DFT results

crystal, symmetry, system, functional, remark, result
CSi9, I-4m2, -, vdW-DF-cx, doubtful: it includes the strain energy of another functional's geometry, E_form 0.2 eV/atom
RuFeSi2, P4/mmm, at 6 GPa, DFT-PBEsol, -, density of electronic states g(E) within roughly 0.2 eV on either side of the Fermi level 0.284 states/eV per atom; mean carrier speed at the Fermi energy 2.905 10⁵ m/s